Task: estimate the r2SCAN+rVV10 result for a free-standing (001) slab of monoclinic (P21/c) ZrO$_2$ with 6 cation layers (bare 2×1 supercell of 54 Å² with 1 Hf substituting for Zr, dopants in cation layer 2 from the surface) (remark: not checked against measurements).
Answer: average effective coordination number of Hf 6.8, mean Hf bond distance 2.125 angstrom, average Bader charge of Hf 2.64 e and average change in host bond vectors far from the dopant sites 0.00 angstrom